formula, space group, functional, result
CaBiO2F, P21/m, r2SCAN, number of electrons in occupied 6s states per Bi atom 1.6; normalized first moment of the occupied Bi 6s projected density of states about the VBM -8.46 eV; number of electrons in occupied 6p states per Bi atom 1.5; normalized first moment of the occupied Bi 6p projected density of states about the VBM -3.30 eV; number of electrons in occupied 2p states per O atom 5.1; normalized first moment of the occupied O 2p projected density of states about the VBM -2.08 eV
monoclinic Mn5Ru, No. 12, r2SCAN, net magnetization 0.00 μB/atom